Calculated properties

compound  case  theory  remark  result
β-Ga2O3 (C2/m) with I on 2.78% of the O sites (1.6×10²¹ cm⁻³)  periodic array of neutral dopants, site beside 3 Ga (1 of them tetrahedral), at the undoped r2SCAN lattice, no spin-orbit coupling  TASK on r2SCAN geometries  the same calculation in HSE06 missed its lab check; forms that distort the whole host were lower  optical bandgap increase with E_F raised rigidly in the undoped host bands to give the same electron count 1.293 eV; optical effective mass of the undoped host in the rigid-band approximation at the same electron concentration 0.492 m₀; rigid-band unscreened plasma energy of the pristine host at equal electron density 2.11 eV
As-site-doped GaAs (F-43m) with 6.9×10²⁰ C atoms per cm³ (3.12% of that sublattice)  periodically repeated neutral dopants, lattice constants fixed at the undoped r2SCAN values, no SOC  HSE06 on r2SCAN geometries  this method missed its lab check  optical band gap widening 0.245 eV; hole effective mass from the plasma frequency 0.410 m₀; ħω_p 1.52 eV
In-site-doped InAs (F-43m) with 2.8×10²⁰ Si atoms per cm³ (1.56% of that sublattice)  periodic dopant array, charge state q = 0, cell fixed to the undoped r2SCAN+rVV10 lattice, no SOC  r²SCAN  the same calculation in HSE06 missed its lab check; the sampled k-points may miss some valleys  absorption-edge blueshift for the pristine host with as many added electrons and a uniform compensating background 1.287 eV; optical effective mass of the undoped host with the same number of electrons added in a jellium background 0.233 m₀; bare plasma frequency ω_p of the dopant-free host with equally many electrons in jellium 1.28 eV
hexagonal GaN (P63mc) in which Se substitutes for 2.08% of the N (dopant concentration 9.2×10²⁰ cm⁻³)  periodically repeated neutral dopants, lattice constants fixed at the undoped r2SCAN values, no SOC  LAK on r2SCAN geometries  the same calculation in HSE06 missed its lab check  optical bandgap increase with E_F raised rigidly in the undoped host bands to give the same electron count 1.290 eV; optical effective mass of the undoped host in the rigid-band approximation at the same electron concentration 0.420 m₀; rigid-band unscreened plasma energy of the pristine host at equal electron density 1.73 eV
GaAs (F-43m) with Sn on 6.25% of the Ga sites (1.4×10²¹ cm⁻³)  periodic array of neutral dopants, at the undoped r2SCAN lattice, no spin-orbit coupling  LAK on r2SCAN geometries  the same calculation in HSE06 missed its lab check  optical bandgap increase with E_F raised rigidly in the undoped host bands to give the same electron count 0.758 eV; optical effective mass of the undoped host in the rigid-band approximation at the same electron concentration 0.249 m₀; rigid-band unscreened plasma energy of the pristine host at equal electron density 2.76 eV
As-site-doped InAs (F-43m) with 6.6×10²⁰ Ge atoms per cm³ (3.7% of that sublattice)  periodic dopant array, charge state q = 0, cell fixed to the undoped r2SCAN+rVV10 lattice, no SOC  HSE06 on r2SCAN geometries  this method missed its lab check  absorption-edge blueshift of the pristine host in the rigid-band approximation (RBA) at equivalent hole doping 0.414 eV; optical hole mass with E_F shifted rigidly in the undoped host bands to give the same hole count 0.457 m₀; unscreened intraband plasma energy ħω_p of the dopant-free host with the Fermi level rigidly shifted to the same hole density 1.41 eV
Ge (Fd-3m) with Sb on 1.56% of the Ge sites (6.8×10²⁰ cm⁻³)  periodic array of neutral dopants, at the undoped r2SCAN lattice, no spin-orbit coupling, conduction band edge taken at L  HSE06 on r2SCAN geometries  this method missed its lab check  optical bandgap increase with E_F raised rigidly in the undoped host bands to give the same electron count 0.461 eV; optical effective mass of the undoped host in the rigid-band approximation at the same electron concentration 0.167 m₀; rigid-band unscreened plasma energy of the pristine host at equal electron density 2.37 eV
F-doped SnO2 (P42/mnm, 2.08% of O sites substituted, 1.1×10²¹ cm⁻³)  periodically repeated neutral dopants, lattice constants fixed at the undoped r2SCAN values, no SOC  TASK on r2SCAN geometries  the same calculation in HSE06 missed its lab check  optical bandgap increase with E_F raised rigidly in the undoped host bands to give the same electron count 1.405 eV; optical effective mass of the undoped host in the rigid-band approximation at the same electron concentration 0.414 m₀; rigid-band unscreened plasma energy of the pristine host at equal electron density 1.96 eV
InGaZnO4 (R3m) with Hf on 6.25% of the In sites (7.7×10²⁰ cm⁻³)  crystal with Ga and Zn in separate layers, periodic array of neutral dopants, at the undoped r2SCAN lattice, site symmetry 3m, no spin-orbit coupling  TASK on r2SCAN geometries  the same calculation in HSE06 missed its lab check; another form is close in energy, and other methods may prefer it  optical bandgap increase with E_F raised rigidly in the undoped host bands to give the same electron count 0.922 eV; optical effective mass of the undoped host in the rigid-band approximation at the same electron concentration 0.402 m₀; rigid-band unscreened plasma energy of the pristine host at equal electron density 1.62 eV
GaAs (F-43m) with Ge on 1.56% of the Ga sites (3.4×10²⁰ cm⁻³)  periodic array of neutral dopants, at the undoped r2SCAN lattice, no spin-orbit coupling  LAK on r2SCAN geometries  the same calculation in HSE06 missed its lab check; the sampled k-points may miss some valleys  absorption-edge blueshift for the pristine host with as many added electrons and a uniform compensating background 0.520 eV; optical effective mass of the undoped host with the same number of electrons added in a jellium background 0.190 m₀; bare plasma frequency ω_p of the dopant-free host with equally many electrons in jellium 1.58 eV
R3m phase of InGaZnO4 with silicon impurities occupying 6.25% of the indium lattice sites (7.7×10²⁰ per cm³)  crystal with separate Ga and Zn layers, neutral dopants in a periodic supercell, undoped r2SCAN lattice parameters, without SOC  TASK on r2SCAN geometries  the same calculation in HSE06 missed its lab check  optical bandgap increase with E_F raised rigidly in the undoped host bands to give the same electron count 0.922 eV; optical effective mass of the undoped host in the rigid-band approximation at the same electron concentration 0.402 m₀; rigid-band unscreened plasma energy of the pristine host at equal electron density 1.62 eV
Ti-substituted InGaZnO4 (R3m, 11.1% of the Ga sublattice, 1.4×10²¹ cm⁻³)  crystal with separate Ga and Zn layers, neutral dopants in a periodic supercell, undoped r2SCAN lattice parameters, without SOC  HSE06 on r2SCAN geometries  this method missed its lab check  optical bandgap increase with E_F raised rigidly in the undoped host bands to give the same electron count 1.341 eV; optical effective mass of the undoped host in the rigid-band approximation at the same electron concentration 0.455 m₀; rigid-band unscreened plasma energy of the pristine host at equal electron density 2.03 eV
heavily boron-doped germanium (Fd-3m, 3.12% of sites substituted, 1.4×10²¹ cm⁻³)  periodically doped with neutral impurities, r2SCAN cell parameters from before doping, excluding SOC, CB edge read at the L point  TASK on r2SCAN geometries  the same calculation in HSE06 missed its lab check  absorption-edge blueshift of the pristine host in the rigid-band approximation (RBA) at equivalent hole doping 0.974 eV; optical hole mass with E_F shifted rigidly in the undoped host bands to give the same hole count 0.297 m₀; unscreened intraband plasma energy ħω_p of the dopant-free host with the Fermi level rigidly shifted to the same hole density 2.52 eV
InAs (space group F-43m) doped with Ge to 1.1×10²¹ cm⁻³ (6.25% substitution of As)  periodic dopant array, charge state q = 0, cell fixed to the undoped r2SCAN+rVV10 lattice, no SOC  LAK on r2SCAN geometries  the same calculation in HSE06 missed its lab check  optical band gap widening 0.435 eV; hole effective mass from the plasma frequency 0.497 m₀; ħω_p 1.76 eV
β-phase Ga2O3 (C2/m) doped on Ga sites to Ce/(Ce + Ga) = 2.5 at.% (9.5×10²⁰ Ce atoms/cm³)  charge-neutral periodic doping, site bonded to 6 oxygen atoms, cell fixed to the undoped r2SCAN lattice, no spin-orbit interaction  r²SCAN  the same calculation in HSE06 missed its lab check; dopant states pin the Fermi level, so the carrier count is an estimate  optical bandgap increase with E_F raised rigidly in the undoped host bands to give the same electron count 0.536 eV; optical effective mass of the undoped host in the rigid-band approximation at the same electron concentration 0.339 m₀; rigid-band unscreened plasma energy of the pristine host at equal electron density 1.08 eV
GaAs (space group F-43m) doped with Ge to 1.4×10²¹ cm⁻³ (6.25% substitution of As)  periodically repeated neutral dopants, lattice constants fixed at the undoped r2SCAN values, no SOC  HSE06 on r2SCAN geometries  this method missed its lab check  optical band gap widening 0.545 eV; hole effective mass from the plasma frequency 0.411 m₀; ħω_p 2.15 eV
β-phase Ga2O3 (C2/m) doped on O sites to F/(F + O) = 1.67 at.% (9.5×10²⁰ F atoms/cm³)  ordered array of neutral impurities, 3 nearest-neighbor Ga of which 1 tetrahedral, pure host's r2SCAN lattice, local symmetry C_s, spin-orbit coupling neglected  HSE06 on r2SCAN geometries  this method missed its lab check; another form is close in energy, and other methods may prefer it  optical bandgap increase with E_F raised rigidly in the undoped host bands to give the same electron count 1.058 eV; optical effective mass of the undoped host in the rigid-band approximation at the same electron concentration 0.413 m₀; rigid-band unscreened plasma energy of the pristine host at equal electron density 1.78 eV
Ge (Fd-3m) with P on 0.463% of the Ge sites (2.0×10²⁰ cm⁻³)  periodic array of neutral dopants, at the undoped r2SCAN lattice, no spin-orbit coupling, conduction band edge taken at L  r²SCAN  the same calculation in HSE06 missed its lab check  optical bandgap increase with E_F raised rigidly in the undoped host bands to give the same electron count 0.300 eV; optical effective mass of the undoped host in the rigid-band approximation at the same electron concentration 0.135 m₀; rigid-band unscreened plasma energy of the pristine host at equal electron density 1.44 eV
In-site-doped InAs (F-43m) with 2.8×10²⁰ Ge atoms per cm³ (1.56% of that sublattice)  periodic dopant array, charge state q = 0, cell fixed to the undoped r2SCAN+rVV10 lattice, no SOC  TASK on r2SCAN geometries  the same calculation in HSE06 missed its lab check; the sampled k-points may miss some valleys  absorption-edge blueshift for the pristine host with as many added electrons and a uniform compensating background 1.221 eV; optical effective mass of the undoped host with the same number of electrons added in a jellium background 0.255 m₀; bare plasma frequency ω_p of the dopant-free host with equally many electrons in jellium 1.23 eV
Ge (Fd-3m) with Tl on 1.56% of the Ge sites (6.8×10²⁰ cm⁻³)  periodic array of neutral dopants, at the undoped r2SCAN lattice, no spin-orbit coupling, conduction band edge taken at L  TASK on r2SCAN geometries  the same calculation in HSE06 missed its lab check  absorption-edge blueshift of the pristine host in the rigid-band approximation (RBA) at equivalent hole doping 0.671 eV; optical hole mass with E_F shifted rigidly in the undoped host bands to give the same hole count 0.267 m₀; unscreened intraband plasma energy ħω_p of the dopant-free host with the Fermi level rigidly shifted to the same hole density 1.88 eV
Nb-substituted InGaZnO4 (R3m, 25% of the Zn sublattice, 3.1×10²¹ cm⁻³)  crystal with separate Ga and Zn layers, neutral dopants in a periodic supercell, undoped r2SCAN lattice parameters, without SOC  TASK on r2SCAN geometries  the same calculation in HSE06 missed its lab check  optical bandgap increase with E_F raised rigidly in the undoped host bands to give the same electron count 1.906 eV; optical effective mass of the undoped host in the rigid-band approximation at the same electron concentration 0.655 m₀; rigid-band unscreened plasma energy of the pristine host at equal electron density 2.54 eV
heavily phosphorus-doped germanium (Fd-3m, 3.12% of sites substituted, 1.4×10²¹ cm⁻³)  periodically doped with neutral impurities, r2SCAN cell parameters from before doping, excluding SOC, CB edge read at the L point  LAK on r2SCAN geometries  the same calculation in HSE06 missed its lab check  optical bandgap increase with E_F raised rigidly in the undoped host bands to give the same electron count 0.486 eV; optical effective mass of the undoped host in the rigid-band approximation at the same electron concentration 0.215 m₀; rigid-band unscreened plasma energy of the pristine host at equal electron density 2.96 eV
heavily tungsten-doped In2O3 (Ia-3) with 6.25% indium-site substitution (1.9×10²¹ cm⁻³)  uncharged dopants in a regular array, each next to 6 oxygen atoms, r2SCAN lattice as before doping, point symmetry 2 at the dopant, SOC ignored  r²SCAN  the same calculation in HSE06 missed its lab check; another form is close in energy, and other methods may prefer it  optical bandgap increase with E_F raised rigidly in the undoped host bands to give the same electron count 1.716 eV; optical effective mass of the undoped host in the rigid-band approximation at the same electron concentration 0.463 m₀; rigid-band unscreened plasma energy of the pristine host at equal electron density 2.38 eV
InAs (space group F-43m) doped with Sn to 1.1×10²¹ cm⁻³ (6.25% substitution of In)  periodic dopant array, charge state q = 0, cell fixed to the undoped r2SCAN+rVV10 lattice, no SOC  HSE06 on r2SCAN geometries  this method missed its lab check  optical bandgap increase with E_F raised rigidly in the undoped host bands to give the same electron count 1.615 eV; optical effective mass of the undoped host in the rigid-band approximation at the same electron concentration 0.248 m₀; rigid-band unscreened plasma energy of the pristine host at equal electron density 2.48 eV